HgPb3SeTe3 in Amm2, (010) face, 12.1 Å thin film
functional: rSCAN
ionization potential (IP): 4.92 eV

MgO6Ta2 in Pmn2_1, N substituting for O (site 4 of 4), sublattice concentration 1/24
functional: DFT (PBEsol)
total spin magnetic moment of the cell: 1 μB